ScTiSi, (001)-oriented film, ca. 7 Å thick, in the ordered crystal's own setting, outermost Sc sites occupied by Y | PBEsol | work function: 2.7 eV
RhPdZnGa (110) surface in P4mm, film thickness 8.6 Å | TASK | work function: 4.5 eV
Ag₅Al₆ (001) surface in C2/m, film thickness 13.3 Å | HISS | work function: 4.5 eV
LaNiGe₂ (001) surface in Pnma, film thickness 5.2 Å | r²SCAN+rVV10 | work function: 3.7 eV
Ta₄SnC₂P, (112̄0)-oriented film, ca. 8 Å thick, in the ordered crystal's own setting, outermost Sn sites occupied by Ge | r2SCAN | work function: 4.2 eV
Fe4Ni, (10-11) film, about 8 Å thick ({733} on the underlying cubic axes), with Mn for the outermost Fe | PBEsol | work function: 4.3 eV
AgIn2AsSe2 in I-4m2, (100) surface, 6.4 Å film | GAM | work function: 4.7 eV
VSnSSe₃ in Pm, 2D sheet, 2L | r2SCAN (remark: doubtful) | work function: 5.8 eV
Ca₃Zn₂Ga (110) surface in P4/mmm, film thickness 7.6 Å | LDA | work function: 2.5 eV
TiRuIrAl, (110) film, about 11 Å thick, with In for the outermost Al | SG4 | work function: 4.3 eV
Zr6Ru5Pd in Immm, (001) surface, 13.8 Å film | WC | work function: 3.7 eV
CrAl (110) surface in P4/nmm, film thickness 12.6 Å | LDA | work function: 4.6 eV
PdAuCuSn₂, (112̄0)-oriented film, ca. 9 Å thick, in the ordered crystal's own setting, outermost Sn sites occupied by Bi | HSEsol (remark: doubtful) | work function: 4.5 eV
manganese disulfide in R3̄m, 2D sheet, 3L | rev-vdW-DF2 | work function: 5.9 eV
TiTaZnC, (11-20) film, about 9 Å thick (on the ordered crystal's own axes) | r2SCAN | work function: 3.2 eV
TiMoC₂ (101̄0) surface in R3̄m, film thickness 5.3 Å | BEEF-vdW | work function: 4.4 eV
NbRuP (001) surface in Pnma, film thickness 10.7 Å | HSE06 | work function: 3.9 eV
LaNiRhSn₂ (100) surface in P4/nmm, film thickness 6.6 Å | r²SCAN+rVV10 | work function: 3.9 eV
Y₂AuSi₂ (100) surface in P4/mbm, film thickness 6.8 Å | r2SCAN | work function: 3.1 eV
Nb₃W₃Mo₂ (100) surface in Immm, film thickness 9.0 Å | PBEsol | work function: 4.6 eV
ScNiP in Pnma, (010) surface, 5.6 Å film | AM05 | work function: 3.7 eV
Pt₂B (010) surface in Fddd, film thickness 4.3 Å | r2SCAN | work function: 5.7 eV
ZrTa₂WC₄ (100) surface in I4̄m2, film thickness 4.5 Å | PBEsol | work function: 3.3 eV
Y2RhSi2 in C2/m, (010) surface, 8.3 Å film | EV93 | work function: 3.4 eV
InSbTe₂, As on the Te site (5-fold site) in a sheet, 1-in-16 replacement | PBEsol | work function: 4.0 eV
RhInBi in F-43m, (110) surface, 20.5 Å film | LDA | work function: 4.6 eV
Pt₂CuZn (100) surface in I4/mmm, film thickness 9.9 Å | HSE06 | work function: 4.9 eV
LaPtGe2 in Cmcm, (001) surface, 4.4 Å film | r²SCAN+SOC | work function: 4.0 eV
rock salt indium arsenide (110) surface, film thickness 16.0 Å | HSE06 | work function: 4.7 eV [expt.: InAs (F-43m): work function 4.9 eV (single crystal, (110) face, cleaved facet)]
TiTaPtAl₃ (110) surface in Amm2, film thickness 8.2 Å | TASK | work function: 3.9 eV
MgPt5Al2 in I4/mmm, (100) surface, 10.0 Å film | PBEsol | work function: 4.8 eV
Nb₂CoSi₂ (100) surface in C2/m, film thickness 8.4 Å | r2SCAN | work function: 4.0 eV